When alpha-tungstic oxide (space group P4/ncc) is calculated with DFT (PBE) (remark: doubtful: it includes the strain energy of another functional's geometry), the formation energy is -2.24 eV/atom. Experiment gives WO3 (P21/c) a formation enthalpy of -200.84 kcal/mol (298 K).

We ran DFT (PBEsol) on Al₂B₂SbP₃ (space group Fmm2) and found that its formation energy is -0.06 eV/atom.

We ran DFT (PBE) on GaAl₅In₆P₁₀As₂ (space group P1) and found that its formation energy is -0.38 eV/atom.

We ran MACE-MPA-0+D3(BJ) (machine-learned potential) on TiZr₂HfS₆O₂ (space group C2) and found that its formation energy is -1.75 eV/atom.

When Ni₄HfY (space group F4̄3m) is calculated with SevenNet-0 (machine-learned potential), the formation energy is -0.42 eV/atom.

When Mg₂Ag₄Ge₂Te₅S₃ (space group P1) is calculated with PET-MAD-S 1.6+D3(BJ) (machine-learned potential), the formation energy is -0.43 eV/atom.

When GeSb2Se2Te2 (space group R3m) is calculated with rev-vdW-DF2, the formation energy is -0.18 eV/atom.

When GaSc₃O₆ (space group R3) is calculated with SevenNet-0 (machine-learned potential), the formation energy is -3.12 eV/atom.

When Ge₂TeSe (space group Pmc2₁) is calculated with vdW-DF-cx (remark: doubtful: it includes the strain energy of another functional's geometry), the formation energy is -0.17 eV/atom.

We ran DFT (PBE) on Al₃PtPd₃Ge (space group R3) (remark: doubtful: it includes the strain energy of another functional's geometry) and found that its formation energy is -0.79 eV/atom.

We ran PET-OMat-S (machine-learned potential) on MnCo2 (space group P-3m1) and found that its formation energy is 0.07 eV/atom.

When La2Ni2In (space group P4/mbm) is calculated with r2SCAN meta-GGA, the formation energy is -0.46 eV/atom.

When a two-dimensional (2D) nanosheet of CrBr₃ (chromium(III) bromide) is calculated with vdW-DF2 (remark: doubtful: it includes the strain energy of another functional's geometry), the formation energy is -1.08 eV/atom.

When a two-dimensional (2D) nanosheet of Ga₂In₄TeSe₅ (space group Cm) (1L nanosheet) is calculated with PET-OMat-S+D3(BJ) (machine-learned potential), the formation energy is -0.38 eV/atom.

We ran DFT (PBEsol) on Ru₉Nb₂Ta (space group P3̄m1) and found that its formation energy is -0.14 eV/atom.

We ran DFT-LDA on a sheet of W2MoS5Se (space group Cm) (1 layer) (remark: doubtful: it includes the strain energy of another functional's geometry) and found that its formation energy is -0.95 eV/atom.